- amorphous phase of In-Ga-Zn-O with 1:1:4 cation stoichiometry, Ga atom (with a share of the trapped electrons; neighbours O at 1.91, 1.93 and 1.95 Å; nearest metal Zn at 2.52 Å; 2.56 Å from the defect) at interstitial H (charge -1; as a hydroxyl; nearest metals Zn at 2.4 Å, Ga at 2.6 Å, Zn at 2.6 Å, Ga at 2.7 Å and Zn at 2.8 Å): LAK ΔSCF on r2SCAN geometries (remark: not checked against measurements; a learned potential made the glass; the structure isn't a minimum in HSE06; it may ionize in a larger cell; metals trap two of the electrons, and in HSE06 such forms are almost never as stable as charge +1; includes a lasting rearrangement of the glass; without the cell's charged background, about 0.2 eV higher per unit of positive charge) Ga 2p core-level binding energy shift relative to the Ga average in the defect-free film -0.77 eV
- MgO (magnesia), vacancy-aluminum pair (v<sub>Mg</sub>–Al<sub>Mg</sub>), charge 0, spin 1/2, about Cs symmetry, nucleus: Mg with 6 O at 2.04 to 2.14 Å, 2.14 Å from the atom with the most spin, mean of 2 alike: r2SCAN on HSE06 geometries (remark: HSE06, which gave the structure, may spread the hole too far; its structure isn't quite that of the measured centre) ²⁵Mg quadrupolar coupling constant C<sub>Q</sub> -2.77 MHz, Voronoi spin population of the atom -0.005 electrons
- zinc-blende GaP (F-43m), O on P's site next to Zn on Ga's site, charge -1, spin 1/2, about Cs symmetry, nucleus: Ga with 4 P at 2.36 to 2.37 Å, 3.94 Å from the atom with the most spin: HSE06 hybrid DFT (remark: this charge is never the stable one; the isotropic part lacks core polarization) isotropic hyperfine parameter a(⁶⁹Ga) 116 MHz, Ga-69 dipolar hyperfine constant A<sub>dip</sub> (A∥ = A<sub>iso</sub> + 2A_dip) 5.16 MHz
- α-AlF<sub>3</sub>(01-12) at the hexacoordinated surface site, reaction Al* + 3 F* + 3 NH3(g) → Al vacancy + Al(NH2)3(g) + 3 HF(g) at a top Al atom (originally bonded to 6 F), periodic surface cell, 1.92 nm² in area: HSE06-D3(BJ)//r2SCAN+rVV10 (remark: r2SCAN+rVV10 missed its lab check on which materials etch) overall reaction energy, normalized per atom removed 8.16 eV